{"compound": "Nb3VN4", "space_group": "P-6m2", "method": "DFT (r2SCAN)", "net magnetic moment [μB/atom]": 0.00}
{"compound": "ordered K0.5Na0.5AlBiSb3", "space_group": "Pmn21", "method": "r²SCAN+rVV10", "net magnetic moment [μB/atom]": 0.00}
{"compound": "CrBO3", "space_group": "R-3c", "method": "DFT (r2SCAN)", "net magnetic moment [μB/atom]": 0.00}
{"compound": "ZnV4Se8", "space_group": "F-43m", "method": "DFT (r2SCAN)", "net magnetic moment [μB/atom]": 0.46}
{"compound": "Ba2ZnF6", "space_group": "I4/mmm", "method": "DFT (r2SCAN)", "net magnetic moment [μB/atom]": 0.00}
{"compound": "CdTa2O6", "space_group": "R3", "method": "r²SCANh", "net magnetic moment [μB/atom]": 0.00}
{"compound": "ScAl3(BO3)4", "space_group": "R32", "method": "r²SCAN+rVV10", "net magnetic moment [μB/atom]": 0.00}
{"compound": "Cu3Mg2SbO6", "space_group": "R-3c", "method": "r²SCAN+rVV10", "net magnetic moment [μB/atom]": 0.00}
{"compound": "CSe2", "space_group": "I-42d", "method": "hybrid DFT (HSE06)", "net magnetic moment [μB/atom]": 0.00}
{"compound": "KNaTa2Si4O14", "space_group": "Pc", "method": "DFT (r2SCAN)", "net magnetic moment [μB/atom]": 0.00}
{"compound": "MoBe2C2", "space_group": "P63/mmc", "method": "DFT (r2SCAN)", "net magnetic moment [μB/atom]": 0.00}
{"compound": "Li3MgCu2GaSi", "space_group": "P-4m2", "method": "DFT (r2SCAN)", "net magnetic moment [μB/atom]": 0.00}
{"compound": "Ag2BeSiO4", "space_group": "I-4", "method": "DFT (r2SCAN)", "net magnetic moment [μB/atom]": 0.00}
{"compound": "marcasite-type RuSb2", "method": "DFT (r2SCAN)", "net magnetic moment [μB/atom]": 0.00}
{"compound": "Zn7InCrSn3ON11", "space_group": "Pmn21", "method": "DFT (r2SCAN)", "net magnetic moment [μB/atom]": 0.00}
{"compound": "Pt3SeS2", "space_group": "C2/c", "method": "DFT (r2SCAN)", "net magnetic moment [μB/atom]": 0.00}
{"compound": "VMoO5F", "space_group": "Pc", "method": "DFT (r2SCAN)", "net magnetic moment [μB/atom]": 0.00}
{"compound": "SrCuPt2O6", "space_group": "Cmmm", "method": "r²SCAN+U", "net magnetic moment [μB/atom]": 0.00}
{"compound": "sulvanite-type Cu3TaSe4", "space_group": "P-43m", "method": "r²SCAN+rVV10", "net magnetic moment [μB/atom]": 0.00}
{"compound": "LuBO3", "space_group": "Cmcm", "method": "DFT (r2SCAN)", "net magnetic moment [μB/atom]": 0.00}
{"compound": "W2IrB2", "space_group": "Immm", "method": "DFT (r2SCAN)", "net magnetic moment [μB/atom]": 0.00}
{"compound": "Pt7Hf6SnS28", "space_group": "R-3", "method": "r²SCAN+rVV10", "net magnetic moment [μB/atom]": 0.00}
{"compound": "CsPt9AgGeSb2", "space_group": "Amm2", "method": "DFT (r2SCAN)", "net magnetic moment [μB/atom]": 0.00}
{"compound": "Sc3GaC", "space_group": "Pm-3m", "method": "DFT (r2SCAN)", "net magnetic moment [μB/atom]": 0.00}